Within PBEsol on r2SCAN geometries, substitutional beryllium on an tantalum site in a-Ta$_{39}$Al$_{14}$N$_{47}$ (averaged over the different sites) (remark: not checked against measurements; a learned potential made the glass) is found to have a substitution energy with bulk Be and bulk Ta as reference states of 1.26 eV. 1L-SnSe in the SnS-type phase (in a form that is relaxed from a start with the two planes slid opposite ways, and the metals close together between the chalcogens, on the polar form's lattice) was studied in LDA (remark: not checked against measurements; it has no polar well), where its total energy minus that of the polar form equals 341.06 meV per 4-atom cell. An O atom (bonded to 3 In and 1 Zn; 2.42 Å from the defect) at an O vacancy (charge +2; the missing O was bonded to 2 In and 1 Zn; nearest metals Zn at 2.2 Å, In at 2.6 Å, In at 2.6 Å, Zn at 2.9 Å and In at 3.1 Å) in amorphous In-Ga-Zn oxide (In:Ga:Zn = 3:1:2) was studied in HSE06 on r2SCAN geometries (remark: such values missed their lab check; a learned potential made the glass), where its nuclear quadrupole coupling constant C_Q of ¹⁷O equals -1.41 MHz. Mg-doped m-Hf$_{0.75}$Zr$_{0.25}$O$_2$ (P21/c), 3.12 cat% Mg, with 1.56% compensating O vacancies (σ = 0, single SQS configuration, Hf$_{23}$Zr$_8$MgO$_{63}$) was studied in LDA (remark: not checked against measurements), where its energy relative to the polar orthorhombic Pca2_1 phase equals -44.8 meV per formula unit. Within CCSD(T)//ωB97X-D3(BJ), the gas-phase dissociative ionization e⁻ + Rh(CO)(PMe3) → Rh(PMe3) + CO⁺ + 2 e⁻ (remark: not checked against measurements) is found to have a 0 K thermochemical threshold energy of 15.78 eV. Within HSE06, Hf on Si's site near the interface of orthorhombic Hf0.5Zr0.5O2(100) on amorphous SiO2 (1.2 Å into the amorphous SiO2 from interface 2, at a site bonded to 4 O) (remark: one site in one model; a metastable level; its rebonding leaves an atom further out short of a bond; this method missed its lab check) is found to have a (+1/0) charge transition level above the VBM of orthorhombic Hf$_{0.5}$Zr$_{0.5}$O$_2$ of 0.84 eV, an E$_{CBM}$(orthorhombic Hf$_{0.5}$Zr$_{0.5}$O$_2$) − ε(+1/0) of 4.73 eV, a (+1/0) charge transition level above the VBM of amorphous SiO$_2$ of 1.32 eV and a thermodynamic transition level (+1/0), energy below the conduction band minimum of amorphous SiO$_2$ of 6.15 eV. The reaction Bi (adatom) + P (top layer) → Bi (top layer) + P (adatom) (an adatom's exchange into the top layer) on InP(110) clean surface (1.47 nm² slab cell) was studied in RPBE//r2SCAN+rVV10 (remark: not checked against measurements), where its forward reaction barrier, E$_a$,fwd equals 1.11 eV and its E$_a$,rev (from an intermediate) equals 0.50 eV. Within r2SCAN+rVV10, one H2 molecule in amorphous ZrSiO4 (at one cell's lowest site, centred 2.33 Å from the nearest atom of the undisturbed glass, closest contact H to O 2.07 Å, at rest) (remark: a learned potential made the glass) is found to have a sum of the net Bader charges of the molecule's atoms of -0.01 e, a guest molecule bond length of 0.753 Å, a maximum displacement magnitude among the glass matrix atoms of 0.19 Å and a glass deformation energy E$_{def}$ of 0.06 eV.